Simulation summary

rock-salt SSr(001) surface, 17.7 Å film / DFT-LDA / valence band maximum below the vacuum level: 4.75 eV
CsSi(001) surface (Cmcm, orthorhombic), 7.8 Å film / GGA-PBEsol / average distance from each atom to its closest neighbor: 2.987 Å / slab thickness d between the centres of the outermost atoms: 7.391 Å / shortest nearest-neighbor distance: 2.199 Å
BiLi2NbO6(11-20) surface (R-3, rhombohedral), 5.3 Å film / GGA-PBE / valence band maximum below the vacuum level: 6.74 eV
Ca2O4Pb(010) surface (Pbam, orthorhombic), 14.9 Å film / GGA-PBE / theoretical direct band gap: 1.705 eV
GeSe2 (Fdd2) / GGA-PBEsol / volume: 28.9 Å^3/atom
CGeSi2(11-20) surface (P3m1, trigonal), 7.0 Å film / GGA-PBE / theoretical energy band gap: 0.25 eV
IrSbTe (Pca21), (100) surface, 9.6 Å film / GGA-PBE (remark: doubtful: the gap is so narrow that the bands may be crossed or inverted) / theoretical energy band gap: 0.08 eV
As2BaCu2(101) surface (I4/mmm, tetragonal), 11.8 Å film / optB88-vdW / E_vac − EF: 4.56 eV